Calculated properties

## Y2O4 (P2_1/c, monoclinic)
hybrid DFT (HSE06) results
theoretical E_g^dir: 5.93 eV

## CsSbO5H4 (I-4, tetragonal)
hybrid DFT (HSE06) results
theoretical E_g^dir: 5.05 eV
density: 4.24 g cm⁻³